ordered Hf0.5Ti0.5STe0.25Se0.75, sheet, uniaxially strained by -0.75% along a shortest lattice vector by DFT (r2SCAN) => theoretical lowest direct band-gap energy E_dir 0.172 eV
Ge3Si3N8 (C2), +2.4% biaxial strain in the (010) plane, other dimensions held by DFT (PBE) => theoretical lowest direct band-gap energy E_dir 2.323 eV
cesium lead iodide (CsPb2I5) (I4/mcm) by HSE06@PBE => theoretical lowest direct band-gap energy E_dir 2.763 eV
ordered Ga0.5In0.5P (Ima2) by DFT (PBEsol) => theoretical lowest direct band-gap energy E_dir 0.760 eV [experimental value: Ga0.5In0.5P (alloy, F-43m): band gap = 1.9 eV (298 K, direct, random alloy (disordered Ga/In))]
ordered InP0.5As0.25Sb0.25 (P-4m2), under an applied pressure of 4 GPa by DFT (PBEsol) (remark: doubtful: the gap is so narrow that the bands may be crossed or inverted) => theoretical lowest direct band-gap energy E_dir 0.067 eV
Al3As2Sb (Cm), on the lattice of Ga3As2Sb by DFT (r2SCAN) => theoretical lowest direct band-gap energy E_dir 1.343 eV
ordered Mg0.125Zn0.875O (Pm) by hybrid DFT (HSE06) => theoretical lowest direct band-gap energy E_dir 2.655 eV
ordered Ga0.625Al0.375N (Cm), Cm ordering, 50% unlike pairs by MS2 => theoretical lowest direct band-gap energy E_dir 2.592 eV
HfSnGe2O8 (Cmm2), +2.25% biaxial strain in the (001) plane by DFT (PBEsol) => theoretical lowest direct band-gap energy E_dir 1.577 eV
CsSnClI2 (Pmmm), +0.5% biaxial strain in the (001) plane by optB88-vdW => theoretical lowest direct band-gap energy E_dir 1.794 eV
ordered AlAs0.4Sb0.6 (I-4m2), biaxial ε∥ = +1.5%, (001) plane by DFT (PBEsol) => theoretical lowest direct band-gap energy E_dir 0.682 eV
perovskite F3KMg, uniaxial strain ∥ [110]: +3%, transverse dimensions constant by GW (G0W0@PBE) => theoretical lowest direct band-gap energy E_dir 11.38 eV
AlBP2 (R3m) by DFT (PBEsol) => theoretical lowest direct band-gap energy E_dir 1.438 eV
O5SbTa (Pm), uniaxial strain ∥ [010]: +3.6%, transverse dimensions constant by DFT (PBEsol) => theoretical lowest direct band-gap energy E_dir 0.781 eV
ordered Hf0.5Zr0.5O2 (P-4m2), under an applied pressure of 6 GPa by HSE06@PBE => theoretical lowest direct band-gap energy E_dir 6.462 eV
Na3SI (Pm-3m) by GW (G0W0@PBE) => theoretical lowest direct band-gap energy E_dir 4.164 eV